Calculated properties

[RPBE] F diffusing through the bulk of bcc Mo (remark: the same calculation in r2SCAN missed its lab check): migration barrier of the interstitial F = 0.21 eV